First-principles data

crystal & symmetry & case & theory & highest power factor over relaxation time (300 K) [×10¹⁰ W/(m K² s)] & highest power factor over relaxation time (600 K) [×10¹⁰ W/(m K² s)] & highest power factor over relaxation time (900 K) [×10¹⁰ W/(m K² s)] \\
\hline
spinel MgSc2Se4 & - & holes & r²SCAN with spin–orbit coupling & 6.5 & 17 & 30 \\
BeSnN2 & #33 & holes & HSE06 with spin–orbit coupling & 10 & 32 & 57 \\